Computed values

orthorhombic Cs2TlTaO4 (space group Imm2, No. 44); r2SCAN+SOC; energy separation of the spin-split valence bands 27 meV; spin-orbit-induced spin splitting in the conduction band 24 meV
Na3Bi2MnS6 (space group C2/m); r²SCAN; magnitude of the Mn quadrupole coupling constant 25.0 MHz; highest ν_NQR(Mn) 7.51 MHz